{"formula": "rhombohedral Ru4Ge3C", "sg": "R3, rhombohedral", "xc": "revTPSS", "remark": "doubtful: the gap is so narrow that the bands may be crossed or inverted", "calculated Eg^dir [eV]": 0.128}